Computed values

HSE06 on r2SCAN geometries run on amorphous InGaZnO4 (cooled at 3 K/ps), O atom (neighbours Ga at 1.84 Å (which has 4 O), Ga at 1.85 Å (4 O), Zn at 2.06 Å (5 O); H at 2.27 Å; 2.27 Å from the defect) at an O vacancy with one H 2.9 Å away (charge -1; as H on metal; the missing O was bonded to 3 In; the metals nearest to the vacant site are In at 1.9 Å, In at 1.9 Å, In at 2.0 Å, Zn at 2.9 Å and Ga at 3.5 Å) (remark: such values missed their lab check; a learned potential made the glass; metals trap two of the electrons, and in HSE06 such forms are almost never as stable as charge +1; includes a lasting rearrangement of the glass) finished: quadrupole coupling C_Q of ¹⁷O = -3.83 MHz, field-gradient asymmetry η = 0.76
LAK on r2SCAN geometries run on amorphous Ga2O3, O atom (bonded to 3 Ga; 3.16 Å from the defect) at interstitial H (charge +1; as a hydroxyl; nearest metals Ga at 2.5 Å, Ga at 2.5 Å, Ga at 2.6 Å, Ga at 2.8 Å and Ga at 2.8 Å) (remark: such values missed their lab check; a learned potential made the glass) finished: quadrupole coupling C_Q of ¹⁷O = 4.58 MHz
LAK on r2SCAN geometries run on amorphous In-Ga oxide (In:Ga = 1:2), O atom (bonded to 3 In; 3.43 Å from the defect) at an O vacancy (charge 0; the missing O was bonded to 2 Ga; nearest metals Ga at 1.6 Å, Ga at 1.7 Å, Ga at 2.6 Å, In at 3.3 Å and In at 3.5 Å) (remark: such values missed their lab check; a learned potential made the glass) finished: quadrupole coupling C_Q of ¹⁷O = 4.33 MHz
r2SCAN with semicore states run on In-Ga-O in the amorphous phase (In:Ga at. ratio 1:1), O atom (bonded to 1 In and 2 Ga at 1.78 to 2.14 Å), quenched structure 8, no defects (remark: such values missed their lab check; a learned potential made the glass) finished: quadrupole coupling C_Q of ¹⁷O = 5.98 MHz
DFT (r2SCAN) run on In-Ga-O in the amorphous phase (In:Ga at. ratio 2:1), O atom (bonded to 2 In and 2 Ga; 3.82 Å from the defect) at interstitial H (charge +1; as a hydroxyl; nearest metals In at 2.5 Å, In at 2.7 Å, Ga at 2.7 Å, In at 2.7 Å and In at 2.9 Å) (remark: such values missed their lab check; a learned potential made the glass) finished: quadrupole coupling C_Q of ¹⁷O = -1.96 MHz, field-gradient asymmetry η = 0.85
HSE06 on r2SCAN geometries run on amorphous In-Ga-Zn oxide (In:Ga:Zn = 5:1:3), O atom (bonded to 2 In and 1 Ga; 3.65 Å from the defect) at an O vacancy (charge +2; the missing O was bonded to 2 In and 1 Ga; nearest metals In at 1.4 Å, In at 2.5 Å, Zn at 2.9 Å, Ga at 3.0 Å and Zn at 3.3 Å) (remark: such values missed their lab check; a learned potential made the glass; includes a lasting rearrangement of the glass) finished: quadrupole coupling C_Q of ¹⁷O = -2.99 MHz
LAK on r2SCAN geometries run on amorphous In-Zn oxide (In:Zn = 5:1), O atom (bonded to 3 In and 1 Zn at 2.05 to 2.15 Å), defect-free, quenched sample 7 (remark: such values missed their lab check; a learned potential made the glass) finished: quadrupole coupling C_Q of ¹⁷O = 2.80 MHz
LAK on r2SCAN geometries run on amorphous Ga-Zn oxide (Ga:Zn = 5:1), O atom (bonded to 2 Ga and 1 Zn; 3.90 Å from the defect) at interstitial H (charge -1; as a hydroxyl; nearest metals Ga at 2.5 Å, Zn at 2.6 Å, Ga at 2.7 Å, Zn at 2.8 Å and Ga at 3.0 Å) (remark: such values missed their lab check; a learned potential made the glass; metals trap two of the electrons) finished: quadrupole coupling C_Q of ¹⁷O = 5.49 MHz
LAK on r2SCAN geometries run on Ga-Zn-O in the amorphous phase (Ga:Zn at. ratio 2:1), O atom (bonded to 2 Ga and 1 Zn; 2.80 Å from the defect) at an O vacancy holding one H (charge -1; as H on metal; the missing O was bonded to 3 Ga; nearest metals Ga at 1.5 Å, Ga at 2.0 Å, Zn at 2.7 Å, Ga at 2.8 Å and Zn at 3.4 Å) (remark: such values missed their lab check; a learned potential made the glass; metals trap two of the electrons) finished: quadrupole coupling C_Q of ¹⁷O = 5.06 MHz
HSE06 on r2SCAN geometries run on amorphous oxide with a metal composition of In:Ga:Zn = 1:4:1, O atom (of a hydroxyl; neighbours Zn at 1.91 Å (which has 4 O), In at 2.18 Å (6 O); H at 0.973 Å; 0.97 Å from the defect) at interstitial H (charge +1; as a hydroxyl; nearest metals Zn at 2.4 Å, Ga at 2.6 Å, In at 2.7 Å, Ga at 2.9 Å and Ga at 3.3 Å) (remark: such values missed their lab check; a learned potential made the glass) finished: quadrupole coupling C_Q of ¹⁷O = -6.24 MHz, field-gradient asymmetry η = 0.75
DFT (r2SCAN) run on In-Ga-O in the amorphous phase (In:Ga at. ratio 3:1), O atom (bonded to 4 In; to 3 In without the defect; 3.99 Å from the defect) at interstitial H (charge -1; as a hydroxyl; nearest metals In at 2.5 Å, In at 2.6 Å, In at 2.8 Å, In at 3.0 Å and In at 3.3 Å) (remark: such values missed their lab check; a learned potential made the glass; it may ionize in a larger cell; metals trap two of the electrons, and in HSE06 such forms are almost never as stable as charge +1) finished: quadrupole coupling C_Q of ¹⁷O = -2.49 MHz, field-gradient asymmetry η = 0.60
LAK on r2SCAN geometries run on amorphous oxide with a metal composition of In:Ga:Zn = 2:1:3, O atom (bonded to 1 In and 3 Zn; 3.04 Å from the defect) at interstitial H (charge +1; as a hydroxyl; nearest metals In at 2.7 Å, In at 2.8 Å, Zn at 2.8 Å, Zn at 2.8 Å and Ga at 3.1 Å) (remark: such values missed their lab check; a learned potential made the glass; includes a lasting rearrangement of the glass) finished: quadrupole coupling C_Q of ¹⁷O = 3.00 MHz
LAK on r2SCAN geometries run on amorphous In-Zn oxide (In:Zn = 1:5), O atom (bonded to 2 In and 2 Zn; 3.37 Å from the defect) at an O vacancy holding two H (charge +2; as one H on metal and a hydroxyl; the missing O was bonded to 4 Zn; nearest metals Zn at 1.9 Å, Zn at 2.0 Å, Zn at 2.2 Å, Zn at 2.4 Å and Zn at 2.7 Å) (remark: such values missed their lab check; a learned potential made the glass) finished: quadrupole coupling C_Q of ¹⁷O = -2.21 MHz
LAK on r2SCAN geometries run on In-Zn-O in the amorphous phase (In:Zn at. ratio 1:3), O atom (bonded to 4 Zn at 1.91 to 2.02 Å), quenched structure 5, no defects (remark: such values missed their lab check; a learned potential made the glass) finished: quadrupole coupling C_Q of ¹⁷O = -1.65 MHz
HSE06 on r2SCAN geometries run on amorphous In-Ga-Zn oxide (In:Ga:Zn = 3:2:1), O atom (bonded to 1 In, 1 Ga and 1 Zn; 2.79 Å from the defect) at an O vacancy holding one H (charge +1; as H on metal; the missing O was bonded to 1 Ga and 3 Zn; nearest metals Ga at 1.8 Å, Zn at 2.1 Å, Zn at 2.4 Å, Zn at 2.5 Å and In at 3.2 Å) (remark: such values missed their lab check; a learned potential made the glass) finished: quadrupole coupling C_Q of ¹⁷O = 3.89 MHz
r2SCAN with semicore states run on amorphous In2O3, O atom (bonded to 3 In at 2.12 to 2.23 Å), quenched structure 7, no defects (remark: such values missed their lab check; a learned potential made the glass) finished: quadrupole coupling C_Q of ¹⁷O = 2.79 MHz
r2SCAN with semicore states run on amorphous Ga-Zn oxide (Ga:Zn = 1:1), O atom (bonded to 1 Ga and 3 Zn at 1.85 to 2.12 Å), defect-free, quenched sample 7 (remark: such values missed their lab check; a learned potential made the glass) finished: quadrupole coupling C_Q of ¹⁷O = 3.03 MHz
LAK on r2SCAN geometries run on Ga-Zn-O in the amorphous phase (Ga:Zn at. ratio 1:5), O atom (bonded to 1 Ga and 3 Zn; 2.89 Å from the defect) at interstitial H (charge -1; as H on metal; nearest metals Zn at 1.6 Å, Zn at 1.7 Å, Zn at 2.5 Å, Zn at 3.0 Å and Ga at 3.0 Å) (remark: such values missed their lab check; a learned potential made the glass; usually not the lowest form at this charge; includes a lasting rearrangement of the glass) finished: quadrupole coupling C_Q of ¹⁷O = 3.62 MHz
LAK on r2SCAN geometries run on In-Ga-O in the amorphous phase (In:Ga at. ratio 1:5), O atom (bonded to 3 Ga; 2.84 Å from the defect) at an O vacancy holding two H (charge 0; as two H on metals; the missing O was bonded to 1 In and 2 Ga; nearest metals Ga at 1.6 Å, Ga at 2.1 Å, In at 2.4 Å, Ga at 3.2 Å and Ga at 3.6 Å) (remark: such values missed their lab check; a learned potential made the glass) finished: quadrupole coupling C_Q of ¹⁷O = 5.17 MHz
HSE06 on r2SCAN geometries run on amorphous oxide with a metal composition of In:Ga:Zn = 1:2:1, O atom (bonded to 1 In, 1 Ga and 2 Zn; 3.31 Å from the defect) at interstitial H (charge -1; as H on metal; nearest metals Zn at 1.7 Å, Ga at 1.9 Å, Zn at 2.4 Å, Ga at 2.5 Å and In at 3.4 Å) (remark: such values missed their lab check; a learned potential made the glass; usually not the lowest form at this charge) finished: quadrupole coupling C_Q of ¹⁷O = -4.31 MHz
LAK on r2SCAN geometries run on amorphous oxide with a metal composition of In:Ga:Zn = 1:3:2, O atom (bonded to 2 Ga and 1 Zn; 3.72 Å from the defect) at interstitial H (charge +1; as a hydroxyl; nearest metals Ga at 2.4 Å, Zn at 2.6 Å, In at 3.0 Å, Ga at 3.1 Å and Zn at 3.3 Å) (remark: such values missed their lab check; a learned potential made the glass) finished: quadrupole coupling C_Q of ¹⁷O = 3.64 MHz
LAK on r2SCAN geometries run on amorphous oxide with a metal composition of In:Ga:Zn = 1:1:2, O atom (bonded to 1 In, 1 Ga and 1 Zn at 1.80 to 2.25 Å), quenched structure 7, no defects (remark: such values missed their lab check; a learned potential made the glass) finished: quadrupole coupling C_Q of ¹⁷O = 4.42 MHz
DFT (r2SCAN) run on amorphous oxide with a metal composition of In:Ga:Zn = 2:3:1, O atom (bonded to 1 In and 2 Ga; 3.79 Å from the defect) at interstitial H (charge -1; as a hydroxyl; nearest metals Ga at 2.5 Å, In at 2.7 Å, In at 2.8 Å, In at 3.0 Å and Ga at 3.0 Å) (remark: such values missed their lab check; a learned potential made the glass; it may ionize in a larger cell; metals trap two of the electrons, and in HSE06 such forms are almost never as stable as charge +1) finished: quadrupole coupling C_Q of ¹⁷O = 3.68 MHz, field-gradient asymmetry η = 0.61
LAK on r2SCAN geometries run on amorphous oxide with a metal composition of In:Ga:Zn = 1:1:4, O atom (bonded to 1 Ga and 3 Zn; 2.81 Å from the defect) at an O vacancy with one H 2.9 Å away (charge -1; as H on metal; the missing O was bonded to 4 Zn; the metals nearest to the vacant site are Zn at 1.1 Å, Zn at 1.6 Å, Zn at 2.2 Å, Zn at 3.2 Å and Zn at 3.3 Å) (remark: such values missed their lab check; a learned potential made the glass; metals trap two of the electrons, and in HSE06 such forms are almost never as stable as charge +1; includes a lasting rearrangement of the glass) finished: quadrupole coupling C_Q of ¹⁷O = -1.82 MHz